Calculated properties

crystal; space group; system; functional; remark; result
beta-Ga2O3; -; Li–Al complex (Li_Ga–Al_Ga), charge -1, spin 1/2, on the Ga site with 4 O at a mean 1.84 Å and the Ga site with 6 O at a mean 2.00 Å, about C1 symmetry, nucleus: O with 2 Ga at 2.01 Å and 1 Li at 2.05 Å, with the most spin; HSE06; -; "isotropic ¹⁷O hyperfine coupling a -47.5 MHz; axial ¹⁷O hyperfine coupling b (A∥ = a + 2b) -134 MHz; quadrupole coupling eQVzz/h of ¹⁷O -14.6 MHz; field-gradient asymmetry η 0.23; net spin on the atom (in its Voronoi cell) 0.918 electrons; net s spin on the atom (in its PAW sphere) 0.013 electrons"
HfS2, P-3m1 phase, with 5.56% of S replaced by Cl (1.7 × 10^21 cm^-3); -; non-SOC calculation, bulk layered phase, ordered array of charge-neutral dopants, undoped lattice constants from r2SCAN+rVV10; TASK on r2SCAN+rVV10 geometries; the same calculation in HSE06 missed its lab check; "optical effective mass (undoped host with as many electrons in rigid bands) 0.733 m_e; unscreened plasma energy (undoped host with as many electrons in rigid bands) 1.76 eV"
short-circuited Mo(110)/Hf0.5Zr0.5O2(001)/Mo(110) capacitor with a polar Pca2_1 film; -; 8 cation planes thick, ordered alloy, bcc Mo strained to fit the film, abrupt single-domain model, polarization counted from cubic fluorite, polarized from bottom to top, with one added H atom in the bottom electrode, one per 79 Å², neutral cell; PBEsol with a finer k-mesh on r2SCAN+rVV10 geometries; not checked against measurements; formation energy of the added H (relative to H2 at 0 K, uncorrected) -0.14 eV
BN; F-43m; C on N's site next to C on N's site, charge -1, spin 1/2, about C2v symmetry, nucleus: C with 4 B at 1.56 to 1.62 Å, part of the defect and with the most spin, mean of 2 alike; PBEsol on HSE06 geometries; -; "isotropic ¹³C hyperfine coupling a 24.8 MHz; axial ¹³C hyperfine coupling b (A∥ = a + 2b) 26.7 MHz; net spin on the atom (in its Voronoi cell) 0.221 electrons"
product complex of the gas-phase ligand exchange Cu(dmap)2 + Zn(C2H5)2 → Cu(C2H5)(dmap) + Zn(C2H5)(dmap); -; "doublet; dmap: 1-dimethylamino-2-propoxide"; ωB97M-V//ωB97X-D3(BJ); not checked against measurements; enthalpy at 298 K relative to the separated reactants -120.2 kJ/mol
NbC; Fm-3m; Pt diffusion via vacancies, substitutional on the C site, paired with V_C; r2SCAN; "not checked against measurements; activation energies built on it missed their lab check"; "migration barrier (in all three dimensions) 3.15 eV; top of the highest hop in which the guest moves (above the lowest guest-vacancy pair) 2.51 eV"
product-side complex on the gas-phase ligand-exchange pathway from MoO(CH3)3Cl + Al(CH3)3 to MoO(CH3)4 + Al(CH3)2Cl; -; 2S+1 = 1; ωB97X-D3(BJ) (ωB97X-V for some structures); -; entropy at 298 K and 1 bar relative to the separated reactants -189.4 J/(mol K)
IrAl3; P63/mmc; structure type Na3As, tensile axis ∥ [10-10], other σij = 0; r2SCAN; -; "volume change (at 1% tensile strain) 0.3 %; volume change (at 2.5% tensile strain) 0.8 %; volume change (at 5% tensile strain) 1.8 %; volume change (at 7.5% tensile strain) 3.0 %; volume change (at 10% tensile strain) 4.5 %; volume change (at 12.5% tensile strain) 5.9 %"
Ag at the Σ11 (113)[1-10] symmetric tilt grain boundary in bcc Mo; -; solute on the Mo site 2.0 Å away from the interface plane, boundary area of 0.99 nm² per solute atom; r2SCAN; this method missed its lab check; segregation energy from a substitutional site in bulk Mo (negative if bound) -0.62 eV
pristine (001) facet of m-HfO2; -; "surface Hf atom (bonded to 6 O, and to O of the adsorbate; 1.1 Å below the adsorbate-free surface's top heavy atom) beside reacted HCOOH (split into CHO2 (on Hf) and H (on O)), areal coverage of 0.95 per square nanometer"; r2SCAN ΔSCF on r2SCAN+rVV10 geometries; "its lab check passed, but had no case like this; the surface is metastable, as it has a lower form; other products may be lower; less sure for a transition metal in a compound"; "core-level Hf 4f7/2 binding-energy shift (relative to the substrate's own line) 0.31 eV; initial-state part of the Hf 4f7/2 shift (relative to the substrate's own line) 0.10 eV; final-state (screening) part of the Hf 4f7/2 shift (relative to the substrate's own line) 0.21 eV"
GaN(0001) with three Cl for every four top Ga atoms; -; reaction Ga* + Cl* + HNMe2(g) → Ga(NMe2)* + HCl(g) at a top Ga atom (originally bonded to 3 N and 2 Cl), A = 1.05 nm² per surface cell; RPBE//r2SCAN+rVV10; "not checked against measurements; the polar slab has an unscreened field"; reaction energy of the ligand's uptake 2.03 eV
reaction TaI5(g) + (CH3)2NNH2(g) → TaN(s) + HCN(g) + 2 H2(g) + 5/2 I2(g) + CH3(g); -; -; rev-vdW-DF2; this method missed its lab check, putting depositions too far uphill; "electronic reaction energy 3.90 eV; reaction free energy with each gas at 1 bar (200 °C) 0.34 eV; reaction free energy with each gas at 1 bar (300 °C) -0.25 eV; reaction free energy with each gas at 1 bar (400 °C) -0.84 eV"
Rh(EtCp)(CO)2 adsorbed on Rh(111) precovered with 10.2 H per nm²; -; lateral cell area: 1.57 nm²; RPBE//rev-vdW-DF2; "the same calculation in rev-vdW-DF2 missed its lab check on clean surfaces; it may split as it lands"; change in adsorption energy from the clean surface (positive if weaker) 0.26 eV
reaction ZrCp2* + H* → Zr(Cp)* + CpH* on Al-terminated D023-ZrAl3(110); -; -; optB88-vdW//rev-vdW-DF2; this method puts whole depositions too far uphill; reaction energy (each species adsorbed separately) -0.28 eV
rearranged form of amorphous SiO2 with free OH, then modified (added HCl: 2.8 per nm²); -; recoil ejection of HCl from the surface, kick along the outward normal to the group HCl as a whole, which has no covalent bonds to the surface and whose Cl lies 1.35 Å below the highest atom, 1.45 nm² cell at 0 K, one trajectory after a recoil of 0.7143 eV; r2SCAN molecular dynamics; a learned potential made the glass; "rise of the HCl (at 230.8 fs) 3.51 Å; rise of the HCl (at 278.8 fs) 4 Å; rise of the HCl (at 334.3 fs) 4.5 Å"
a-GaZnO (Ga:Zn = 1:5); -; "O atom (bonded to 1 Ga and 3 Zn; 3.63 Å from the defect) at an O vacancy (charge +2; the missing O was bonded to 2 Ga and 1 Zn; nearest metals Zn at 2.3 Å, Ga at 2.9 Å, Ga at 2.9 Å, Zn at 3.0 Å and Zn at 3.2 Å)"; HSE06 on r2SCAN geometries; "such values missed their lab check; a learned potential made the glass; includes a lasting rearrangement of the glass"; quadrupole coupling C_Q of ¹⁷O -2.74 MHz